Compound, Symmetry, Method, K_0 [GPa]
CoGe4Pd2Pt, No. 6, MACE-MPA-0 (machine-learned potential), 135